DFT results

r²SCAN+rVV10 gives Ca2RhGa (R3m, No. 160) (remark: metallic, and in good metals electrons carry most of the heat) a ratio of bulk to shear moduli (K/G) of 3.31, a longitudinal speed of sound of 3.56 km/s, a v_t of 1.65 km/s, a mean sound speed of 1.86 km/s, a T_Debye of 182 K and a glass limit of κ_lat of 0.41 W/(m K). r²SCAN gives Mg2VNi9 (P4/mmm, No. 123) (remark: metallic, and in good metals electrons carry most of the heat) a ratio of bulk to shear moduli (K/G) of 1.89, a longitudinal speed of sound of 6.23 km/s, a v_t of 3.47 km/s, a mean sound speed of 3.86 km/s, a T_Debye of 511 K and a glass limit of κ_lat of 1.4 W/(m K). r²SCAN predicts that Ba3InGaGe2 (Imm2) (remark: metallic, and in good metals electrons carry most of the heat) has a ratio of bulk to shear moduli (K/G) of 1.59, a longitudinal speed of sound of 3.49 km/s, a v_t of 2.04 km/s, a mean sound speed of 2.26 km/s, a T_Debye of 210 K and a glass limit of κ_lat of 0.41 W/(m K). r²SCAN gives Zr3ZnGa3 (C2/m, No. 12) (remark: metallic, and in good metals electrons carry most of the heat) a ratio of bulk to shear moduli (K/G) of 1.57, a longitudinal speed of sound of 5.64 km/s, a v_t of 3.31 km/s, a mean sound speed of 3.67 km/s, a T_Debye of 414 K and a glass limit of κ_lat of 0.98 W/(m K). r²SCAN gives MgPd4Bi (C2/m, No. 12) (remark: metallic, and in good metals electrons carry most of the heat) a ratio of bulk to shear moduli (K/G) of 4.60, a longitudinal speed of sound of 3.86 km/s, a v_t of 1.59 km/s, a mean sound speed of 1.79 km/s, a T_Debye of 208 K and a glass limit of κ_lat of 0.60 W/(m K). r²SCAN gives V3FeRu4 (R-3m) (remark: metallic, and in good metals electrons carry most of the heat) a ratio of bulk to shear moduli (K/G) of 2.53, a longitudinal speed of sound of 6.35 km/s, a v_t of 3.23 km/s, a mean sound speed of 3.62 km/s, a T_Debye of 455 K and a glass limit of κ_lat of 1.3 W/(m K). r²SCAN predicts that Ni6Ga8Si (R-3, No. 148) (remark: metallic, and in good metals electrons carry most of the heat) has a ratio of bulk to shear moduli (K/G) of 1.84, a longitudinal speed of sound of 5.75 km/s, a v_t of 3.22 km/s, a mean sound speed of 3.59 km/s, a T_Debye of 450 K and a glass limit of κ_lat of 1.2 W/(m K). r²SCAN predicts that Ta6WRh (Pm-3, No. 200) (remark: metallic, and in good metals electrons carry most of the heat) has a ratio of bulk to shear moduli (K/G) of 2.50, a longitudinal speed of sound of 4.66 km/s, a v_t of 2.38 km/s, a mean sound speed of 2.67 km/s, a T_Debye of 307 K and a glass limit of κ_lat of 0.78 W/(m K). r²SCAN gives Sc4MnRu5 (P4/mmm, No. 123) (remark: metallic, and in good metals electrons carry most of the heat) a ratio of bulk to shear moduli (K/G) of 2.21, a longitudinal speed of sound of 5.69 km/s, a v_t of 3.02 km/s, a mean sound speed of 3.38 km/s, a T_Debye of 402 K and a glass limit of κ_lat of 1.0 W/(m K). r²SCAN gives Ca3IrN3 (P63/m, No. 176) a ratio of bulk to shear moduli (K/G) of 2.15, a longitudinal speed of sound of 5.39 km/s, a v_t of 2.89 km/s, a mean sound speed of 3.23 km/s, a T_Debye of 379 K and a glass limit of κ_lat of 0.97 W/(m K). r²SCAN predicts that VRhB3 (Cmcm, No. 63) (remark: metallic, and in good metals electrons carry most of the heat) has a ratio of bulk to shear moduli (K/G) of 1.74, a longitudinal speed of sound of 8.61 km/s, a v_t of 4.91 km/s, a mean sound speed of 5.45 km/s, a T_Debye of 793 K and a glass limit of κ_lat of 2.4 W/(m K). r²SCAN gives ordered Hf0.25Zr0.75O2 (I-42m, No. 121) a ratio of bulk to shear moduli (K/G) of 2.84, a longitudinal speed of sound of 6.26 km/s, a v_t of 3.06 km/s, a mean sound speed of 3.44 km/s, a T_Debye of 457 K and a glass limit of κ_lat of 1.4 W/(m K). r²SCAN predicts that Ca3Pt7Si4 (C2/m, No. 12) (remark: metallic, and in good metals electrons carry most of the heat) has a ratio of bulk to shear moduli (K/G) of 2.27, a longitudinal speed of sound of 4.42 km/s, a v_t of 2.33 km/s, a mean sound speed of 2.60 km/s, a T_Debye of 302 K and a glass limit of κ_lat of 0.76 W/(m K). r²SCAN predicts that Pd4CuSn (C2/m) (remark: metallic, and in good metals electrons carry most of the heat) has a ratio of bulk to shear moduli (K/G) of 5.20, a longitudinal speed of sound of 4.31 km/s, a v_t of 1.69 km/s, a mean sound speed of 1.91 km/s, a T_Debye of 230 K and a glass limit of κ_lat of 0.70 W/(m K). r²SCAN gives Zr3Pd3Bi4 (I-43d) a ratio of bulk to shear moduli (K/G) of 2.58, a longitudinal speed of sound of 3.95 km/s, a v_t of 2.00 km/s, a mean sound speed of 2.24 km/s, a T_Debye of 237 K and a glass limit of κ_lat of 0.56 W/(m K). r²SCAN predicts that BaAu4In2 (I4/mmm, No. 139) (remark: metallic, and in good metals electrons carry most of the heat) has a ratio of bulk to shear moduli (K/G) of 3.97, a longitudinal speed of sound of 2.85 km/s, a v_t of 1.24 km/s, a mean sound speed of 1.40 km/s, a T_Debye of 147 K and a glass limit of κ_lat of 0.37 W/(m K).